Calculated properties

Compound & Space group & Functional & Remark & Formation energy per atom [eV per atom] \\
\hline
FeRh2In & P4/mmm & AM05 & doubtful: it includes the strain energy of another functional's geometry & -0.18 \\